{"formula": "YRu4Sn6", "sg": "I-42m, No. 121", "case": "DFT-r2SCAN optimised crystal structure", "xc": "r²SCAN", "ballistic conductance per area (across the (001) plane) [×10¹⁵ S/m²]": 0.201, "ballistic conductance per area (across the (100) plane) [×10¹⁵ S/m²]": 0.182, "ballistic conductance per area (across the (110) plane) [×10¹⁵ S/m²]": 0.173, "ballistic conductance per area (across the (101) plane) [×10¹⁵ S/m²]": 0.193, "ballistic conductance per area (across the (111) plane) [×10¹⁵ S/m²]": 0.187}
{"formula": "thiospinel CuZr2S4", "case": "DFT-r2SCAN optimised crystal structure", "xc": "GGA-PBEsol", "ballistic conductance per area (across the (001) plane) [×10¹⁵ S/m²]": 0.319, "ballistic conductance per area (across the (110) plane) [×10¹⁵ S/m²]": 0.345, "ballistic conductance per area (across the (111) plane) [×10¹⁵ S/m²]": 0.356}
{"formula": "YPtAl", "sg": "Pnma, No. 62", "case": "r²SCAN meta-GGA geometry, axes labelled c, a, b from longest to shortest", "xc": "r²SCAN", "ballistic conductance per area (across the (111) plane) [×10¹⁵ S/m²]": 0.418}
{"formula": "L12 TiIr3", "xc": "RPBE", "remark": "not checked against measurements", "ballistic conductance per area (across the (001) plane) [×10¹⁵ S/m²]": 0.962, "ballistic conductance per area (across the (110) plane) [×10¹⁵ S/m²]": 0.925, "ballistic conductance per area (across the (111) plane) [×10¹⁵ S/m²]": 0.941, "ballistic conductance per area (mean over all planes) [×10¹⁵ S/m²]": 0.943}
{"formula": "hexagonal dinickel phosphide", "case": "DFT-r2SCAN optimised crystal structure", "xc": "LAK", "ballistic conductance per area (across the (0001) plane) [×10¹⁵ S/m²]": 0.545, "ballistic conductance per area (across the (10-10) plane) [×10¹⁵ S/m²]": 0.592, "ballistic conductance per area (across the (11-20) plane) [×10¹⁵ S/m²]": 0.608, "ballistic conductance per area (across the (10-11) plane) [×10¹⁵ S/m²]": 0.555}
{"formula": "CrB-type vanadium monoboride", "case": "r²SCAN geometry, c < a < b setting", "xc": "GGA-PBEsol", "ballistic conductance per area (across the (111) plane) [×10¹⁵ S/m²]": 0.561}
{"formula": "BaGa2H2", "sg": "P-3m1, No. 164", "case": "DFT-r2SCAN optimised crystal structure", "xc": "r²SCAN with spin–orbit coupling", "remark": "its Fermi surface is small, so slight doping could change this greatly", "ballistic conductance per area (across the (0001) plane) [×10¹⁵ S/m²]": 0.0346, "ballistic conductance per area (across the (10-10) plane) [×10¹⁵ S/m²]": 0.0431, "ballistic conductance per area (across the (11-20) plane) [×10¹⁵ S/m²]": 0.0427, "ballistic conductance per area (across the (10-11) plane) [×10¹⁵ S/m²]": 0.0395}
{"formula": "ZrPtGe", "sg": "Pnma, No. 62", "case": "r²SCAN meta-GGA geometry, axes labelled c, a, b from longest to shortest", "xc": "r²SCAN with spin–orbit coupling", "remark": "its Fermi surface is small, so slight doping could change this greatly", "ballistic conductance per area (across the (001) plane) [×10¹⁵ S/m²]": 0.0316, "ballistic conductance per area (across the (100) plane) [×10¹⁵ S/m²]": 0.0333, "ballistic conductance per area (across the (010) plane) [×10¹⁵ S/m²]": 0.0438, "ballistic conductance per area (across the (110) plane) [×10¹⁵ S/m²]": 0.0421, "ballistic conductance per area (across the (101) plane) [×10¹⁵ S/m²]": 0.0331, "ballistic conductance per area (across the (011) plane) [×10¹⁵ S/m²]": 0.0418}